Calculated properties

Calculations on the reaction Ru(EtCp)2 → C14H17Ru* + H* (by C-H scission; Ru(EtCp)2 = bis(ethylcyclopentadienyl)ruthenium) at a full inhibitor layer of benzoic acid (bound by PhCOOH → C7H5O2* + ½ H2; 1.9 per nm²) on bare Ru(0001) (1.57 nm² cell) with r2SCAN+rVV10 (remark: the inhibitors move aside, over an unknown barrier) yield a Bader atomic charge of the Ru atom taking part in the reaction, at the transition state of 0.11 e, a Bader atomic charge of the C atom taking part in the reaction, at the transition state of -0.26 e and a Bader atomic charge of the H atom taking part in the reaction, at the transition state of -0.05 e.
With r2SCAN+rVV10, we obtain for the reaction Ru(dmbd)(CO)2* + H2 → RuH(CO)2(dmbd·H)* on HfO<sub>2</sub> (amorphous, 6.7 OH/nm²) with the adsorbate from Ru(dmbd)(CO)<sub>3</sub> → Ru(dmbd)(CO)<sub>2</sub>* + CO (1.19 nm² of surface per supercell) (remark: one patch of a glass that a learned potential made; the precursor's own reaction is doubtful) a Bader atomic charge of the Ru atom taking part in the reaction, at the transition state of 0.77 e and a Bader atomic charge of the C atom taking part in the reaction, at the transition state of -0.15 e.
Calculations on the reaction Ru(dmbd)(CO)3 → Ru(dmbd)(CO)2* + CO* (Ru(dmbd)(CO)3 = tricarbonyl(2,3-dimethylbutadiene)ruthenium) on bare (110) face of NiAl (0.92 nm² of surface per supercell) with r2SCAN+rVV10 yield a Bader atomic charge of the Ru atom taking part in the reaction, at the transition state of 0.50 e and a Bader atomic charge of the C atom taking part in the reaction, at the transition state of 0.75 e.
Calculations on the reaction Ru(tmm)(CO)3 → Ru(tmm)(CO)2* + CO* (Ru(tmm)(CO)3 = tricarbonyl(trimethylenemethane)ruthenium) at a full inhibitor layer of p-toluidine (bound by toluidine → C7H8N* + ½ H2; 4.0 per nm²) on bare Cu(111) (1.48 nm² cell) with r2SCAN+rVV10 (remark: a surface atom is drawn up, over an unknown barrier; an unconfirmed saddle; the inhibitors move aside, over an unknown barrier) yield a Bader atomic charge of the Ru atom taking part in the reaction, at the transition state of 0.80 e and a Bader atomic charge of the C atom taking part in the reaction, at the transition state of 0.76 e.
Calculations on the reaction Ru(acac)(CO)2* + H2 → RuH(CO)2* + Hacac on TiN(111), with a full layer of O in the places of the next N, and H on one O in three, carrying the product of O-H* + Ru(acac)2(CO)2 → O-Ru(acac)(CO)2* + Hacac (1.62 nm² cell) with r2SCAN+rVV10 (remark: the precursor's own reaction is doubtful) yield a Bader atomic charge of the Ru atom taking part in the reaction, at the transition state of 1.15 e.
With r2SCAN+rVV10, we obtain for the reaction hexyne → C6H9* + H* (by C-H scission; hexyne = 3-hexyne) on non-crystalline RuO<sub>2</sub> skin on Ru(0001) carrying 3.8 OH groups per nm² (native oxide of ruthenium, modelled) (1.57 nm² of surface per supercell) (remark: one patch of a glass that a learned potential made) a Bader atomic charge of the Ru atom taking part in the reaction, at the transition state of 1.55 e, a Bader atomic charge of the O atom taking part in the reaction, at the transition state of -0.94 e, a Bader atomic charge of the C atom taking part in the reaction, at the transition state of -0.08 e and a Bader atomic charge of the H atom taking part in the reaction, at the transition state of 0.46 e.
With r2SCAN+rVV10, we obtain for the reaction Ru(tmm)(CO)3 → Ru(tmm)(CO)2* + CO* (Ru(tmm)(CO)3 = tricarbonyl(trimethylenemethane)ruthenium) at a full inhibitor layer of butylphosphonic acid (bound by BuPO3H2 → PC4H10O3* + ½ H2; 4.8 per nm²), less one molecule per cell, on Pt (111), bare (1.67 nm² of surface per supercell) (remark: the reference layer relaxed to a lower form) a Bader atomic charge of the Ru atom taking part in the reaction, at the transition state of 0.74 e and a Bader atomic charge of the C atom taking part in the reaction, at the transition state of 0.94 e.
With r2SCAN+rVV10, we obtain for the reaction Ru(tmm)(CO)3 → Ru(tmm)(CO)2* + CO* (Ru(tmm)(CO)3 = tricarbonyl(trimethylenemethane)ruthenium) on W(110) with a (2×1) overlayer of 0.5 ML O in threefold hollow sites (1.13 nm² of surface per supercell) (remark: the saddle may be that of another motion) a Bader atomic charge of the Ru atom taking part in the reaction, at the transition state of 0.74 e and a Bader atomic charge of the C atom taking part in the reaction, at the transition state of 0.92 e.
Calculations on the reaction Ru(EtCp)2 → Ru(EtCp)* + EtCp* (Ru(EtCp)2 = bis(ethylcyclopentadienyl)ruthenium) on Ta (110), bare (1.23 nm² of surface per supercell) with r2SCAN+rVV10 yield a Bader atomic charge of the Ru atom taking part in the reaction, at the transition state of -0.34 e.
Calculations on the reaction Ru(cymene)(chd·H)* + H2 → Ru(chd·H)(H2)* + cymene (with the co-reactant's H-H bond parted) on hydroxylated monoclinic ZrO2(-111), with 4.5 bridging OH per nm², carrying the product of O-H* + Ru(cymene)(chd) → O-Ru(cymene)(chd·H)* (1.33 nm² of surface per supercell) with r2SCAN+rVV10 (remark: the saddle covers only part of the step) yield a Bader atomic charge of the Ru atom taking part in the reaction, at the transition state of 0.92 e.